Computed values

compound, space group, functional, result
intermetallic Zr3RuRh2Ga3, "P-62m, hexagonal", r2SCAN, average Bader volume of Zr 13.7 Å3; average Bader volume of Ru 19.8 Å3; average Bader volume of Rh 21.4 Å3; average Bader volume of Ga 15.8 Å3
intermetallic TiRhZn2, "F-43m, cubic", r2SCAN, average Bader volume of Ti 10.0 Å3; average Bader volume of Rh 20.0 Å3; average Bader volume of Zn 13.3 Å3